Calculated properties

- β-gallium(III) oxide (space group No. 12), W-on-Ga substitution (WGa), charge 0, spin 3/2, on the Ga site with 6 O at a mean 2.00 Å, about Cs symmetry, nucleus: O with 2 Ga at 1.82 Å and 1 W at 2.07 Å, 2.07 Å from the atom with the most spin: PBEsol on HSE06 geometries isotropic ¹⁷O hyperfine coupling a -1.85 MHz, axial ¹⁷O hyperfine coupling b (A∥ = a + 2b) -1.12 MHz, quadrupole coupling eQVzz/h of ¹⁷O 5.43 MHz, net spin on the atom (in its Voronoi cell) 0.099 electrons
- ZrO2 (space group Pca21), interstitial Fe: DFT-r2SCAN (remark: a lower state may be missing) local moment on the Fe atom (charge +5, in its PAW sphere) 2.35 μB, local moment on the Fe atom (charge +4, in its PAW sphere) 1.74 μB, local moment on the Fe atom (charge +3, in its PAW sphere) 0.95 μB, local moment on the Fe atom (charge +1, in its PAW sphere) 2.80 μB, local moment on the Fe atom (charge -1, in its PAW sphere) 1.62 μB
- h-boron nitride (space group No. 194), C-O pair (CN–ON), at the measured lattice, charge +1, spin 1/2, about Cs symmetry, nucleus: B with 2 N at 1.43 Å and 1 C at 1.52 Å, 1.52 Å from the atom with the most spin: DFT-HSE06 (remark: in a test radical the isotropic part was over 25% off the all-electron value) isotropic ¹¹B hyperfine coupling a -19.0 MHz, axial ¹¹B hyperfine coupling b (A∥ = a + 2b) -1.70 MHz
- combined attack of HF and H3O⁺ on a Ga(OH)2(H2O)-NHGa(OH)2(H2O) cluster representing GaN with Ga–N bond rupture in aqueous medium, extra explicit H2O: 3, etchant: 1 mol/L, preassociated, pathway: metal binds incoming ligand first: LC-ωPBE-D3(BJ)/SMD//B3LYP-D4 (remark: this method missed its lab check; includes the metal's uptake of water; the metal may hold too few waters; forms with a further bridge, which can be much lower, were left out) Gibbs energy of the reactant complex relative to the separated reactants (25 °C) -47.6 kJ/mol, Gibbs energy of the first transition state relative to the separated reactants (Ga-F forms, 25 °C) -12.6 kJ/mol, Gibbs energy of the intermediate relative to the separated reactants (with the bond whole and a new group other than water on the metal, 25 °C) -60.8 kJ/mol
- InP (indium(III) phosphide) (space group No. 216), P-site S in the core of the 90° P-core Shockley partial, Burgers vector 1/6⟨112⟩, line along ⟨110⟩, glide plane (111), core structure: glide set, with the double-period reconstruction, one defect per 16.7 Å of line: dielectric-dependent r2SCAN hybrid on r2SCAN geometries (remark: the same calculation in r2SCAN missed its lab check in Si; only the best place tried, as it's hardly bound or is repelled; includes the potential of a charged line, which depends on the cell) binding energy to the dislocation (positive if they attract, charge +1) -0.01 eV
- second transition state in the aqueous cleavage of the Si-O bond of Si(NH2)(OH)2-OSiH3 (a cluster model of silicon oxynitride) by H3PO4 with H3O⁺, 3 further explicit waters, etchant at 1 mol/L, its parts already together, associative path; at this point: Si-O forms: B3LYP-D4/C-PCM Si-O distance (bond to the leaving group) 1.663 Å, magnitude of the imaginary frequency 92 cm-1, Si-O distance (forming bond) 2.385 Å, angle between the forming bond and the bond to the leaving group 169 degrees
- CH3CH(CH3)OH adsorbed on Mo(110) precovered with 2.3 (Cp) per nm², 1.75 nm² cell: rev-vdW-DF2 (remark: this method missed its lab check on clean surfaces) adsorption energy (negative if bound) -0.81 eV
- sapphire (aluminum oxide), Pt-on-Al substitution (PtAl), charge -1, spin 1, about C3 symmetry, nucleus: Al with 6 O at 1.81 to 1.99 Å, 3.59 Å from the atom with the most spin, mean of 3 alike: DFT-HSE06 (remark: the isotropic part lacks core polarization) principal ²⁷Al hyperfine value (smallest in size) 0.74 MHz, principal ²⁷Al hyperfine value (middle in size) 1.20 MHz, principal ²⁷Al hyperfine value (largest in size) 2.42 MHz
- gaseous TeCl(OSiMe3)⁺, doublet, cation of: chloro(trimethylsiloxo)tellurium: ωB97X-D3(BJ) Hirshfeld charge on the Te atom 0.83 e, Hirshfeld charge on the Cl atom 0.04 e, Hirshfeld charge on the trimethylsiloxo ligand 0.13 e, Hirshfeld spin population on the Te atom 0.72, Hirshfeld spin population on the Cl atom 0.10, Hirshfeld spin population on the trimethylsiloxo ligand 0.18
- amorphous In-Ga oxide (In:Ga = 2:1), O atom (bonded to 3 In and 1 Ga; 2.80 Å from the defect) at an O vacancy (charge +2; the missing O was bonded to 2 In and 1 Ga; nearest metals In at 2.0 Å, In at 2.1 Å, Ga at 2.4 Å, In at 2.9 Å and Ga at 3.4 Å): DFT-r2SCAN (remark: such values missed their lab check; a learned potential made the glass; includes a lasting rearrangement of the glass) quadrupole coupling C_Q of ¹⁷O -3.03 MHz, field-gradient asymmetry η 0.80
- amorphous ZnSnO3, reaction Zn-O + H2O → Zn-OH + H-O of one molecule with one Zn-O bond, at one 2.06 Å bond picked as typical, with the attacked Zn bonded to 4 O, and the leaving O to 3 Zn and 1 Sn at angles of 86°, 109° and 118° to the bond, at the transition state: r2SCAN+rVV10 (remark: a learned potential made the glass; other bonds change too) Bader charge of the attacked Zn 1.28 e, Bader charge of the leaving O -1.29 e, Bader charge of the molecule's O -1.32 e, Bader charge of the transferred H 0.66 e
- dried amorphous SiO2, with strained, exposed Si and 1.4 free OH per nm², reaction O-H* + AlMe3 → O-AlMe2* + CH4 (first ligand exchange), surface cell area 1.45 nm²: rev-vdW-DF2//r2SCAN+rVV10 (remark: r2SCAN+rVV10 missed its lab check on barriers; one patch of a glass that a learned potential made) activation barrier (from the adsorbed state) 0.32 eV, transition-state energy (relative to the separated reactants) -0.55 eV, reverse barrier (from the adsorbed products) 1.70 eV
- 4H-silicon carbide (space group No. 186), Ge-P pair (GeSi–PSi), 4H polytype, charge +1, on the Si site with 4 C at 1.89 to 1.90 Å and the Si site with 4 C at 1.88 to 1.89 Å, atom: Ge with 4 C at 1.95 to 1.99 Å, part of the defect: r2SCAN ΔSCF (remark: such values missed their lab check) core-level Ge 2p binding-energy shift (relative to Ge on Si's site at charge 0) 0.46 eV, initial-state part of the Ge 2p shift (relative to Ge on Si's site at charge 0) 0.46 eV, final-state (screening) part of the Ge 2p shift (relative to Ge on Si's site at charge 0) 0.00 eV
- amorphous In-Ga-Zn oxide (In:Ga:Zn = 1:3:6), O atom (bonded to 1 In, 1 Ga and 1 Zn; 3.00 Å from the defect) at an O vacancy holding one H (charge +1; as H on metal; the missing O was bonded to 1 Ga and 3 Zn; nearest metals Zn at 1.8 Å, Zn at 1.8 Å, Zn at 2.7 Å, Zn at 2.9 Å and Ga at 2.9 Å): HSE06 on r2SCAN geometries (remark: such values missed their lab check; a learned potential made the glass; includes a lasting rearrangement of the glass) quadrupole coupling C_Q of ¹⁷O 4.51 MHz
- amorphous SiOCN with 11 at.% H (Si40O40N18C10H14 model), reaction Si-O + HCl → Si-Cl + H-O of one molecule with one Si-O bond, scission of a representative 1.62 Å bond, with 3 O and 1 N around the attacked silicon and 2 Si subtending 120° at the leaving oxygen: r2SCAN+rVV10 (remark: barely checked against measurements; the glass is a bond-switching model; probably about 0.2 eV too low, to judge by coupled cluster on molecules; the attacked bond doesn't fully break; a higher saddle may lie on the way) transition-state energy (relative to the free gas and the empty glass) 1.80 eV, activation barrier (from the molecule's lowest state beside the bond) 2.01 eV
- MoSi2 (molybdenum disilicide) (space group No. 139), S_i migration: PBEsol on rescaled r2SCAN geometries (remark: not checked against measurements) migration barrier for diffusion in three dimensions (without zero-point energy) 1.20 eV, migration barrier for diffusion in three dimensions (with zero-point energy from r2SCAN) 1.16 eV
- amorphous In-Zn oxide (In:Zn = 1:5), O atom (bonded to 1 In and 3 Zn; 3.04 Å from the defect) at interstitial H (charge -1; as a hydroxyl; nearest metals Zn at 2.4 Å, Zn at 2.4 Å, Zn at 2.5 Å, Zn at 2.6 Å and Zn at 2.6 Å): DFT-r2SCAN (remark: not checked against measurements; a learned potential made the glass; it may ionize in a larger cell; metals trap two of the electrons, and in HSE06 such forms are almost never as stable as charge +1; includes a lasting rearrangement of the glass; without the cell's charged background, about 0.2 eV higher per unit of positive charge; with the core hole its sign may differ) initial-state O 1s binding-energy shift (relative to its element's mean in the defect-free film) 0.51 eV, initial-state O 1s binding-energy shift (relative to the same atom without the defect) 0.04 eV
- vacuum-separated HfO2 (100) slab containing 6 cation planes and constructed from the non-centrosymmetric orthorhombic structure (space group Pca2_1), polarization along c, HF adsorbed on both sides, 2 per side per 25 Å² surface cell: LDA on r2SCAN+rVV10 geometries (remark: not checked against measurements; the bare film is only metastable) energy change from the bare film (per HF taken up, negative if favorable) -2.356 eV
- Ge(100)-(2×1) with one OH and one H on each dimer, all OH on the same side of the dimer row, after replacing 2.3 OH per nm² by F, surface unit cell of 1.28 nm²: r2SCAN+rVV10 (remark: this method missed its lab check on level shifts) shift of the vacuum level from the unmodified surface (against the potential deep in the slab) 0.78 eV
- H2O2* → OOH* + H* on Ir(111) with 2.5 Me-amd per nm², 1.61 nm² cell, Me-amd: N,N'-dimethylacetamidinate: harmonic transition-state theory on optB88-vdW//rev-vdW-DF2 (remark: the same calculation in rev-vdW-DF2 missed its lab check on clean surfaces' barriers) log10 of the forward rate constant in s⁻¹ (200 °C) 8.4, log10 of the forward rate constant in s⁻¹ (300 °C) 9.0, log10 of the forward rate constant in s⁻¹ (400 °C) 9.4
- MgO (space group Fm-3m), F on O's site next to F on O's site, charge +1, spin 1/2, about D2h symmetry, nucleus: F with 4 Mg at 2.03 to 2.19 Å, part of the defect, 2.4 Å from the atom with the most spin, mean of 2 alike: DFT-HSE06 (remark: this charge is never the stable one) net spin on the atom (in its Voronoi cell) 0.097 electrons, net s spin on the atom (in its PAW sphere) 0.015 electrons, net p spin on the atom (in its PAW sphere) 0.014 electrons
- GaN (gallium(III) nitride), Pb-on-Ga substitution (PbGa), -1 charge state, 1 × 10²⁰ defects per cm³, excluding scattering by free carriers, isotropic average: r2SCAN + T-matrix and Boltzmann transport (remark: this method missed its lab check on dopants that give free carriers) lattice thermal conductivity at 300 K (with only the defect's mass change) 105 W/(m K)
- the reactant complex of the gas-phase protolysis Ti(NH2)3F + NH3 → Ti(NH2)4 + HF, singlet: r2SCAN-D4//ωB97X-D3(BJ) (remark: not checked against measurements) enthalpy at 298 K relative to the separated reactants -36.2 kJ/mol
- Pt(acac)2 + O → Pt(CH3C(O)CHC(CH2)O)(acac) + OH in the gas phase, acac: acetylacetonate: ωB97M-V//ωB97X-D3(BJ) (remark: this method missed its lab check on activation energies) activation enthalpy at 298 K (from separated reactants, triplet path) 18.9 kJ/mol
- combined attack of HF and H3O⁺ on a Sc(OH)F(H2O)-NHSc(OH)2(H2O) cluster representing ScN with Sc–N bond rupture in aqueous medium, extra explicit H2O: 3, etchant: 1 mol/L, preassociated, pathway: metal binds incoming ligand first: r2SCAN-D4/SMD//B3LYP-D4 (remark: this method missed its lab check; includes the metal's uptake of water; the metal may hold too few waters; forms with a further bridge, which can be much lower, were left out) Gibbs energy of the reactant complex relative to the separated reactants (25 °C) -161.9 kJ/mol, Gibbs energy of the first transition state relative to the separated reactants (Sc-F forms, 25 °C) -131.8 kJ/mol, Gibbs energy of the intermediate relative to the separated reactants (with the bond whole and a new group other than water on the metal, 25 °C) -191.5 kJ/mol, Gibbs energy of the second transition state relative to the separated reactants (Sc-N breaks and H transfer, 25 °C) -148.5 kJ/mol, Gibbs energy of the product complex relative to the separated reactants (25 °C) -250.5 kJ/mol
- bond scission in CH3OH* to give CH3* and OH* on Rh(211) with a pre-existing CH2CHCH2 adlayer of density 2.8 nm⁻², 1.07 nm² surface supercell: optB88-vdW//rev-vdW-DF2 (remark: the same calculation in rev-vdW-DF2 missed its lab check on clean surfaces' barriers) activation barrier from the adsorbed reactant 1.71 eV, reverse activation barrier from the separately adsorbed products 2.05 eV, energy of the transition state relative to the gas-phase reactant 1.02 eV, energy of the transition state less that on the clean surface, both relative to the gas 0.54 eV
- Si (silicon), N-O pair (N_Si–O_i), total magnetic moment 1 μB for q = 0 and 0 μB for q = -1: DD-r2SCAN (remark: such values missed their lab check) emission width at 0 K (hole capture at charge -1) 0.20 eV
- amorphous oxide with a metal composition of In:Ga:Zn = 2:3:1, In atom (bonded to 5 O at 2.05 to 2.42 Å), non-defective cell, melt-quench realization 4: LAK on r2SCAN geometries (remark: such values missed their lab check, which had only other elements; a learned potential made the glass) quadrupole coupling C_Q of ¹¹⁵In 315 MHz
- amorphous oxide with a metal composition of In:Ga:Zn = 3:2:1, Zn atom (bonded to 4 O; 3.80 Å from the defect) at an O vacancy holding one H (charge -1; as H on metal; the missing O was bonded to 2 In, 1 Ga and 1 Zn; nearest metals Ga at 2.1 Å, In at 2.1 Å, Zn at 2.5 Å, In at 2.5 Å and In at 3.6 Å): LAK on r2SCAN geometries (remark: such values missed their lab check; a learned potential made the glass; metals trap two of the electrons, and in HSE06 such forms are almost never as stable as charge +1; includes a lasting rearrangement of the glass) quadrupole coupling C_Q of ⁶⁷Zn 36.4 MHz
- pseudomorphic Si0.5Ge0.5 on Si(001), Si atom (bonded to 2 Si at 2.33 Å and 2 Ge at 2.38 to 2.39 Å; 2.7 Å from the defect's centre; 7.8 Å into the Si0.5Ge0.5 from the interface) at interstitial H (charge -1; 7.5 Å into the Si0.5Ge0.5 from the interface) in a stack: r2SCAN ΔSCF on HSE06 geometries (remark: atoms' shifts narrowly missed their lab check; one small model of the interface; the frozen core made Si's shifts 12% too large in test molecules) core-level Si 2p binding-energy shift (relative to the mean line inside the Si0.5Ge0.5 without the defect) -0.41 eV
- Ga_Si near the SiO2/GaN polar-face interfaces, amorphous SiO2 on GaN(000-1) (N face), interface no. 2, 2.0 Å from the interface into the SiO2, nearest neighbours 1 N + 3 O: TASK (remark: one site in one model; involves a charge at which the stack's own anions bond to each other; the same calculation in HSE06 missed its lab check) effective correlation energy U (charge 0) 1.20 eV
- clean Ru(0001), band of the symmetric stretch of H bonded to Ru and Si (mixed with the antisymmetric stretch of H bonded to Ru and Si; 2 modes per cell) at the reacting site before the step SiH3* → SiH2* + H* (earlier: SiH4 dissociates at its bond to H), 1.0 nm² supercell: r2SCAN+rVV10 (remark: not checked against measurements; other bonds also changed, which the equation doesn't show) infrared intensity (per cell, field normal to the surface) 14 km/mol